Computed values

According to HSE06 hybrid DFT, niobium substituting for silicon in quartz (SiO<sub>2</sub>) in P3<sub>2</sub>21, No. 154 (M<sub>tot</sub> = 1 μ_B at q = 0, M<sub>tot</sub> = 2 μ_B at q = -1) (remark: such energies were too low in their lab check) has an optical ionization energy (vertical) for electron detrapping from charge -1 of 2.41 eV and a vertical luminescence energy for valence-band hole capture, initial defect charge -1 of 5.41 eV.
According to RPBE-D3//r2SCAN+rVV10, H<sub>2</sub>O<sub>2</sub>/Si(100)-(2×1)-F (one F bonded to each dimer atom) (molecularly adsorbed at 0.85 per nm²) (remark: not checked against measurements; at best metastable, as a reacted form is lower in r2SCAN+rVV10) has a binding energy to the surface (negative if bound) of -0.22 eV.
At the r2SCAN+rVV10 level, the reaction MoO2Cl2 → MoO2Cl* + Cl* at a full inhibitor layer of acetylacetone (enol) (bound by Hacac → C5H7O2* + ½ H2; 3.3 per nm²) on pristine Mo(110) (1.54 nm² surface unit cell) (remark: not checked against measurements; an unconfirmed saddle) shows a saddle-point energy relative to the isolated reactants of 0.43 eV.
According to r2SCAN + Landauer transport, B at the Σ5 (310)[001] symmetric tilt grain boundary in fcc Cu (interstitial, 2.47 solute atoms per nm²) (remark: this method missed its lab check on pure metals' clean boundaries; may not be converged) has a solute-induced increase in specific grain boundary resistance of 0.076 fΩ m², an AR of 0.229 fΩ m², a mean electron reflectivity of 20.8 % and a Landauer conductance per unit cross-sectional area of 0.9070 ×10¹⁵ S/m².
According to r2SCAN meta-GGA, the Sc vacancy on Sc/Si-terminated CrB-type ScSi(001) (ideal cut) (remark: not checked against measurements; a lower path may exist) has a ν<sub>0</sub> along [100] from the Vineyard formula of 15 THz and an absolute value of the imaginary vibrational frequency at the transition state, along [100] of 2.6 THz.
At the transition-state theory on r2SCAN+rVV10 level, the reaction Al (adatom) + Si (top layer) → Al (top layer) + Si (adatom) (an adatom's exchange into the top layer) on clean Si0.75Ge0.25(001)-2×1, strained to the lattice of Si (−1.0%) (2.36 nm² cell) (remark: not checked against measurements; one random arrangement of the alloy) shows a lg(k/s⁻¹) at 400 °C of 2.6, a lg(k/s⁻¹) at 600 °C of 5.0, a lg(k/s⁻¹) at 800 °C of 6.4 and a lg(k/s⁻¹) at 1000 °C of 7.5.
At the DFT-LDA level, a 4-layer WS<sub>2</sub> slab with an AbA-CaC-AcA-CbC stacking sequence (site order: bottom to top, uppercase = anion) (remark: not checked against measurements) shows a vdW gap d<sub>vdW</sub> between layers 1 and 2 from the bottom (atomic plane to atomic plane) of 2.939 Å, a vdW gap d<sub>vdW</sub> between layers 2 and 3 from the bottom (atomic plane to atomic plane) of 2.948 Å and a vdW gap d<sub>vdW</sub> between layers 3 and 4 from the bottom (atomic plane to atomic plane) of 2.939 Å.
According to r2SCAN+rVV10, the reaction Si-O + H2O → Si-OH + H-O of one molecule with one Si-O bond in Si<sub>28</sub>B<sub>6</sub>P<sub>4</sub>O<sub>75</sub> model of BPSG with three B and two P for every 14 Si (averaged over 3 representative bonds) (remark: barely checked against measurements; the glass is a bond-switching model; probably about 0.2 eV too low, to judge by coupled cluster on molecules; at some sites a higher saddle may lie on the way; at some sites it includes the molecule's move from another atom, where it may react more easily) has an activation energy relative to the molecule's lowest-energy state next to the bond of 1.80 eV.